First-principles data

Formula; Space group; System; Theory; Remark; Surface energy per unit area [J/m²]
BaIrAs2; P21/m; (10-1) surface; r2SCAN; -; 0.56
(104)-oriented Ni2NbSi2 surface; I4/mmm; non-spin-polarized; r2SCAN; -; 2.01
(110)-oriented Cu2AgPSe4 surface; I-42m; -; r2SCAN; may be polar; 0.38
(101)-oriented Ru2PbTlO7 surface; Imma; -; r2SCAN; -; 0.90
(001)-oriented ZrSc7Ca4O16 surface; Pmc2_1; -; r2SCAN; -; 1.26
(01-12)-oriented In3ScO6 surface; R3; -; r2SCAN; -; 1.33
(0001)-oriented Pa2TlO6 surface; P-3m1; -; r2SCAN+rVV10; -; 0.37
(112)-oriented Rh2NbTi surface; I4/mmm; -; r2SCAN; -; 1.95
(112)-oriented RuNiTa2 surface; Cmcm; -; r2SCAN; -; 2.61
(010)-oriented CrB-type TaB surface; -; -; PBEsol; -; 3.65
(011)-oriented AlFe4Ti2SiH surface; Pmmm; non-spin-polarized; PBEsol; -; 2.92
(102)-oriented SnIr4Sb3 surface; Pmm2; -; r2SCAN; -; 1.30
La3InN2; P63/mmc; (11-23) surface; r2SCAN; -; 0.75
LiBa2InTe3; Cmce; (110) surface; r2SCAN; -; 0.27
(10-11)-oriented MoTi3C4 surface; P6_3/mmc; -; r2SCAN; -; 2.95
(117)-oriented WTa7Si16 surface; F222; -; r2SCAN; -; 2.10
(10-1)-oriented Ca2As2O7 surface; P2_1; -; r2SCAN; -; 0.72
(110)-oriented Zn2SiO4 surface; I-42d; -; r2SCAN; -; 1.11
Fe3AlSi5; Cmm2; (001) surface, no spin; r2SCAN; -; 2.26
(130)-oriented GaY3S2 surface; Immm; -; r2SCAN; -; 0.84
(210)-oriented Zn4VZr surface; F-43m; -; r2SCAN; -; 1.81
Hf3Pt3CuInSn2; Imm2; (051) surface; r2SCAN; -; 1.74
(111)-oriented HfFeTe surface; F-43m; non-spin-polarized; r2SCAN; may be polar; 1.55
(111)-oriented WCaN2 surface; P2_1/m; -; r2SCAN; -; 0.88
scrutinyite (PbO2); -; (021) slab; r2SCAN+rVV10; -; 1.25
chalcopyrite CuAlS2; I-42d; (102) surface; r2SCAN; -; 0.71
(100)-oriented Ca9Si4O18 surface; P2_1/c; -; r2SCAN; -; 1.41
Cu2InAlSe3S; P1; (1-10) surface; r2SCAN; -; 0.46
BaMg4Ga; Pmma; (102) surface; r2SCAN; -; 0.66
(001)-oriented Ti3Na2O7 surface; P2_1/m; -; r2SCAN; -; 0.49
Ba2SrMgTa2O9; P-3m1; (01-12) surface; r2SCAN; -; 1.05
(012)-oriented Cu2NiHf surface; Pmmn; non-spin-polarized; r2SCAN; -; 1.96